Simulation summary

GeMg₄Mn₄SiSn₂ [Imm2] by SCAN (remark: doubtful: it includes the strain energy of another functional's geometry) -> mixing enthalpy with respect to I4mm Mg₄Mn₄Si₃Ge and I4mm Mg₄Mn₄Sn₃Ge 18.60 meV/atom